Formula, Space group, Functional, Formation energy [eV per atom]
Bi2 Cd1 O6 Pt1, #146, r2SCAN, -1.06
BaPdSi2, Pmmn, r2SCAN, -0.63